Computed values

Ru(10-15) with adsorbed CCHCHCHCHC by optB88-vdW//rev-vdW-DF2 (remark: the same calculation in rev-vdW-DF2 missed its lab check) -> formation energy referenced to gas-phase CH4 and H2 4.47 eV
CHC on Si-terminated C54-TiSi2(111) by r²SCAN+rVV10//rev-vdW-DF2 (remark: the same calculation in rev-vdW-DF2 missed its lab check) -> formation energy referenced to gas-phase CH4 and H2 3.32 eV
SiC on the mixed aluminum/rhodium-terminated RhAl (110) surface by optB88-vdW//rev-vdW-DF2 (remark: the same calculation in rev-vdW-DF2 missed its lab check) -> formation energy E_f with respect to gaseous CH4, SiH4 and H2 2.11 eV
TaCp(CO)3 adsorbed on Si-terminated TaSi2(10-12) by RPBE//rev-vdW-DF2 (remark: the same calculation in rev-vdW-DF2 missed its lab check; the surface itself rearranges) -> reaction energy to form it from solid tantalum and gaseous CH4, H2O and H2 11.54 eV
adsorbed SiBrCl2 on Sc–Si-terminated ScSi(010) (lattice constants ordered c < a < b) by rev-vdW-DF2 (remark: this method missed its lab check; the program warned about an electronic state; some starts fell apart, so it may be short-lived) -> formation energy referenced to gas-phase HCl, SiH4, HBr and H2 -4.85 eV
SiH2I adsorbed on Si-terminated CoSi2(111) precovered with 6.3 I per nm², 1.12 nm² cell by r²SCAN+rVV10//rev-vdW-DF2 (remark: the same calculation in rev-vdW-DF2 missed its lab check on clean surfaces) -> formation energy E_f with respect to gaseous SiH4, HI and H2 -1.24 eV, change in adsorbate binding energy from the clean surface (positive = weakened, negative = strengthened) 0.72 eV
interstitial oxygen in amorphous indium gallium zinc oxide (In:Ga:Zn = 1:1:4), at a site where it rests at charge 0 as a peroxide ion, with O bonded to Zn at 2.00 Å, In at 2.23 Å, and O bonded to Zn at 1.97 Å, Zn at 1.98 Å, Fermi level at the conduction band minimum, against ½O2 by HISS (remark: a learned potential made the glass; not checked against measurements, and a related check on crystals missed; one site in one model; includes a lasting rearrangement of the glass) -> formation energy of the defect in the -2 charge state -2.34 eV
F on O's site in amorphous In-Zn oxide (In:Zn = 5:1), at an O site originally bonded to Zn at 1.86 Å, Zn at 1.98 Å, In at 2.04 Å, Fermi level at the conduction band minimum, against ½F2 and ½O2 by HISS (remark: a learned potential made the glass; not checked against measurements; one site in one model) -> formation energy of the defect in the +1 charge state -1.43 eV